DFT results

Calculations on Ge_N in wurtzite aluminum nitride (spin state with total moment 2 μB for defect charge +1 and 1 μB for defect charge 0) with HISS + one-dimensional multiphonon theory with HSE06 coupling (remark: the carrier changes its orbital on the way; from an extrapolated curve; other routes probably dominate; depends on where the coupling is taken; such values missed their lab check badly, and real capture can be far faster) yield a hole capture cross section by direct multiphonon emission at room temperature for the defect in charge state 0 of 4e-24 cm².
With rev-vdW-DF2, we obtain for the (100) surface of TiSi in Pnma (outer planes as cut: Si/Ti/Ti/Si at depths of 0.0/0.9/1.8/2.7 Å, axes: 6.5 × 3.6 × 5.0 Å) (remark: not checked against measurements) an electron work function of 4.89 eV.
With r2SCAN on r2SCAN+rVV10 geometries, we obtain for the reaction Hf-O + H2O → Hf-OH + H-O of one molecule with one Hf-O bond in HfO2 with an amorphous structure (one typical site: 2.2 Å bond, attacked Hf with 6 O neighbors, leaving O with 4 Hf neighbors, angles to the bond 99°, 102° and 105°) (remark: barely checked against measurements; a learned potential made the glass; other bonds change too; probably about 0.2 eV too low, to judge by coupled cluster on molecules; the search is unsure in glasses with a metal; includes the molecule's move from another atom, where it may react more easily; the attacked bond doesn't fully break; a higher saddle may lie on the way) an Ea (from the molecule's lowest state next to the bond) of 3.02 eV.
With rev-vdW-DF2, we obtain for Al-terminated Al3Ti(110) with one Al atom in the surface plane replaced by Si a Δz of Si from the topmost clean-surface atoms (positive outward) of -0.20 angstrom, an off-centre displacement of the silicon atom of 0.20 angstrom, a shortest Si–Al distance of 2.50 angstrom, a shortest Si–Ti distance of 2.70 angstrom, an AIM atomic charge q_Si of -1.65 e and a maximum relaxation distance of any host atom of 0.06 angstrom.